Computed values

Compound	Space group	System	Method	Calculated HOMO-LUMO energy gap ΔE$_{HL}$ [eV]
Sn$_4$Si$_3$Ge$_5$	P3m1	neutral vacant Ge site (next to 3 Si and 1 Sn), 36-atom cell	r²SCAN+D3(BJ)	0.000
ZnIn$_5$As$_5$Sb	Fmm2	far pair	r²SCAN+rVV10	0.000
ordered HfS$_{1.5}$Se$_{0.5}$	P3m1	neutral interstitial H atom, 24-atom cell	HSE06+D3(BJ)	0.000
Hf$_3$Pd$_4$Bi$_2$Sb$_2$	Fmm2	neutral vacant Pd site, 33-atom cell	TM	0.000